{"compound": "D022 VPt3", "system": "As substitutional on Pt (site 2 of 2), substituted fraction x = 1/24", "method": "r²SCAN+D3(BJ)", "remark": "doubtful: it includes the strain energy of another functional's geometry", "substitution energy [eV]": 0.73}
{"compound": "Ba4Mg3Ag", "space_group": "P4/mmm", "system": "(110) surface, 5.9 Å film", "method": "HSE06", "density of states within about 0.2 eV of the Fermi energy [states/eV per atom]": 0.848}
{"compound": "RaPdO3", "space_group": "P63mc, hexagonal", "system": "Ag substitutional on Pd, substituted fraction x = 1/6", "method": "HSE06", "remark": "doubtful: the cell's symmetry or starting geometry may have kept it from a lower structure", "calculated largest energy gap near the Fermi level [eV]": 1.215, "calculated HOMO-LUMO gap [eV]": 0.994}
{"compound": "Cu3Sn", "space_group": "P63/mmc, hexagonal", "system": "(11-20) slab, 5.5 Å thick", "method": "r²SCAN+SOC", "remark": "doubtful", "work function φ [eV]": 4.31}
{"compound": "Pd7InGe2", "space_group": "I4/mmm", "system": "(100) surface, 8.0 Å film", "method": "mBEEF", "work function φ [eV]": 4.62}
{"compound": "BeGeN2", "space_group": "Pna21", "system": "(010) surface, 8.9 Å film", "method": "HISS+SOC", "ionisation energy [eV]": 7.25}
{"compound": "Ba6Au3SbAs2", "space_group": "Immm", "method": "PBE0-1/3", "K0 [GPa]": 36}
{"compound": "CdSn7O8", "space_group": "Pmm2", "system": "sheet, 2 layers", "method": "r2SCAN", "remark": "doubtful", "ionisation energy [eV]": 4.81}